crystal & symmetry & system & theory & remark & result \\
\hline
tetragonal BaScAu$_{2}$ & P4/mmm, tetragonal & - & PET-OMat-S (machine-learned potential) & - & bulk modulus 58 GPa \\
tetragonal FeMn$_{4}$ & I4/m, tetragonal & lattice fixed to that of FeNi$_{4}$ & r²SCAN & doubtful; without LO-TO splitting & highest optical phonon frequency at Γ 497 cm^-1 \\
rhombohedral YGaCO & R$\bar{3}$m, rhombohedral & lattice fixed to that of YAlCO & HSE12 & - & softest optical mode frequency at q = 0 (negative if unstable) 96.17 cm^-1 \\
HfNb2O4 & I41/amd & - & r²SCAN & without LO-TO splitting & highest optical phonon frequency at Γ 687 cm^-1 \\